DFT-r2SCAN run on Ca2NiN2 (#139) finished: mean Ca Bader volume = 12.6 Å^3, mean Ni Bader volume = 18.0 Å^3, mean N Bader volume = 16.7 Å^3
r2SCAN+rVV10 run on Cs2AgCuBr4 (#70) finished: mean Cs Bader volume = 39.8 Å^3, mean Ag Bader volume = 22.3 Å^3, mean Cu Bader volume = 15.2 Å^3, mean Br Bader volume = 38.1 Å^3
DFT-r2SCAN run on Ba2Hg3Pd7O14 (#12) finished: mean Ba Bader volume = 23.5 Å^3, mean Hg Bader volume = 19.9 Å^3, mean Pd Bader volume = 13.1 Å^3, mean O Bader volume = 11.9 Å^3
DFT-r2SCAN run on ZrRhGe (Pnma) finished: mean Zr Bader volume = 14.1 Å^3, mean Rh Bader volume = 18.9 Å^3, mean Ge Bader volume = 17.2 Å^3
DFT-r2SCAN run on BaMg7Ag5 (#44) finished: mean Ba Bader volume = 28.2 Å^3, mean Mg Bader volume = 11.2 Å^3, mean Ag Bader volume = 34.7 Å^3
r2SCAN+U run on NaMoSi2O6 (C2/c) finished: mean Na Bader volume = 7.2 Å^3, mean Mo Bader volume = 12.9 Å^3, mean Si Bader volume = 2.9 Å^3, mean O Bader volume = 14.2 Å^3
DFT-r2SCAN run on Yb2IrIn8 (#123) finished: mean Yb Bader volume = 17.1 Å^3, mean Ir Bader volume = 24.7 Å^3, mean In Bader volume = 24.8 Å^3
DFT-r2SCAN run on Tb2ReC2 (#62) finished: mean Tb Bader volume = 16.5 Å^3, mean Re Bader volume = 22.0 Å^3, mean C Bader volume = 14.3 Å^3